DFT results

Crystal; Symmetry; Theory; Remark; Result
NiWSiO6; Cc, no. 9; r2SCAN+U; -; ΔE_f -2.25 eV per atom
CoPb; P63/mmc, no. 194; DFT-r2SCAN; -; "D_calc 11.48 g/cm³; formation energy ΔE_cp relative to the most competing phases 360 meV per atom; energy of cohesion 3.41 eV per atom; density of states at the Fermi energy 0.40 per eV per atom"
Mo3O5; P21/c, no. 14; r2SCAN+U; -; volume per atom 11.8 A^3/atom
TaV2In; P4/mmm; DFT-r2SCAN; -; "maximum local magnetic moment 1.98 Bohr magnetons; volume magnetization μ_0M 0.00 T; magnitude of the spin polarization at the Fermi level 0.00 %; energetic preference for ferromagnetism over the lowest-lying alternative ordering -181 meV per magnetic atom"
Na2BaMgI6; P21, no. 4; DFT-HSE06; -; "calculated lowest direct bandgap 4.37 eV; calculated band gap in the presence of spin-orbit coupling 4.04 eV"
ScAlP; P4/nmm, no. 129; r2SCAN+rVV10; -; ΔE_f -0.91 eV per atom
In2Ge; P-4m2; DFT-r2SCAN; -; volume per atom 25.4 A^3/atom
MnAl3Ge; P1, no. 1; DFT-r2SCAN; the magnetic order is undecided; magnetic moment per atom 0.14 μB/atom
MnFe4IrGa2; Pmm2, no. 25; DFT-r2SCAN; -; "maximum local magnetic moment 3.48 Bohr magnetons; volume magnetization μ_0M 0.00 T; magnitude of the spin polarization at the Fermi level 0.00 %; energetic preference for ferromagnetism over the lowest-lying alternative ordering -9 meV per magnetic atom"
Co2VO5; Pnnm, no. 58; r2SCAN+U; -; "D_calc 4.02 g/cm³; formation energy ΔE_cp relative to the most competing phases 85 meV per atom"
InGa2AlO6; Pbca, no. 61; DFT-r2SCAN; -; magnetic moment per atom 0.00 μB/atom
Bi2Sn3Te3; Pm-3m, no. 221; r2SCAN+rVV10; -; magnetic moment per atom 0.00 μB/atom